Simulation summary

With PBE0-D3(BJ), we obtain for the gas-phase reaction GaCl2(NHiPr) → GaCl2 + NHiPr a d_reactant(Ga-N), leaving ligand of 1.780 angstrom, a Σ(Wiberg-Mayer bond orders) to the leaving ligand of 1.03, an inverse compliance constant of the breaking bond of 420 N/m, a total Bader charge of the departing ligand in the reactant complex of -0.47 e and a vertical electronic dissociation energy (unrelaxed fragments) of 344 kJ mol⁻¹. Calculations on the gas-phase reaction GaCl3(NH2Me) → GaCl3 + MeNH2 with PBE0-D3(BJ) yield a d_reactant(Ga-N), leaving ligand of 2.046 angstrom, a Σ(Wiberg-Mayer bond orders) to the leaving ligand of 0.45, an inverse compliance constant of the breaking bond of 134 N/m, a total Bader charge of the departing ligand in the reactant complex of 0.17 e and a vertical electronic dissociation energy (unrelaxed fragments) of 186 kJ mol⁻¹. With PBE0-D3(BJ), we obtain for the gas-phase reaction Ga(iPr-fmd) → Ga + iPr-fmd (iPr-fmd: N,N'-diisopropylformamidinato) a d_reactant(Ga-N), leaving ligand of 2.153 angstrom, a Σ(Wiberg-Mayer bond orders) to the leaving ligand of 1.04, a total Bader charge of the departing ligand in the reactant complex of -0.65 e and a vertical electronic dissociation energy (unrelaxed fragments) of 370 kJ mol⁻¹. With PBE0-D3(BJ), we obtain for the gas-phase reaction Ga(NEt2) → Ga + NEt2 a d_reactant(Ga-N), leaving ligand of 1.894 angstrom, a Σ(Wiberg-Mayer bond orders) to the leaving ligand of 1.05, an inverse compliance constant of the breaking bond of 251 N/m, a total Bader charge of the departing ligand in the reactant complex of -0.57 e and a vertical electronic dissociation energy (unrelaxed fragments) of 303 kJ mol⁻¹. Calculations on the gas-phase reaction GaF3(NCMe) → GaF3 + MeCN (NCMe: acetonitrile) with PBE0-D3(BJ) yield a d_reactant(Ga-N), leaving ligand of 2.044 angstrom, a Σ(Wiberg-Mayer bond orders) to the leaving ligand of 0.43, an inverse compliance constant of the breaking bond of 110 N/m, a total Bader charge of the departing ligand in the reactant complex of 0.12 e and a vertical electronic dissociation energy (unrelaxed fragments) of 141 kJ mol⁻¹.